r²SCAN gives the YNi₃/AlGaN₂(0001) interface an interfacial energy γ of 0.91 J/m2.

r²SCAN gives Mo2N on AlGaN2(10-10) an interfacial energy γ of 1.77 J/m2.

r²SCAN gives Zr5Pb3 on α-Ga2O3(0001) an interfacial energy γ of -3.47 J/m2.

r²SCAN gives Pd2Ge on diamond(111) an interfacial energy γ of 4.01 J/m2.

r²SCAN gives the CrP₂/AlGaN₂(101̄0) interface an interfacial energy γ of 2.27 J/m2.

r²SCAN gives the PdSb₂/β-Ga₂O₃(001) interface an interfacial energy γ of 1.57 J/m2.

r²SCAN gives HfNi2Si2 on α-Ga2O3(0001) an interfacial energy γ of -2.03 J/m2.

r²SCAN gives the VZn₃/F-terminated diamond(001) interface an interfacial energy γ of -2.67 J/m2.

r²SCAN gives the NiBi₂/β-Ga₂O₃(2̄01) interface an interfacial energy γ of 1.21 J/m2.

r²SCAN predicts that the Pd₃Sn/AlP(001) interface has an interfacial energy γ of 0.62 J/m2.

r²SCAN predicts that Au3In on InGaAs2(001) has an interfacial energy γ of 0.31 J/m2.

r²SCAN predicts that the Pt₂Si/β-Ga₂O₃(001) interface has an interfacial energy γ of 1.57 J/m2.

r²SCAN predicts that the CuSe₂/ZnO(0001) interface has an interfacial energy γ of 1.10 J/m2.

r²SCAN gives the Sb/β-Ga₂O₃(2̄01) interface an interfacial energy γ of 1.12 J/m2.

r²SCAN gives the TiSb₂/AlGaN₂(0001) interface an interfacial energy γ of -0.20 J/m2.

r²SCAN predicts that ZrRuSi on diamond(111) has an interfacial energy γ of 2.39 J/m2.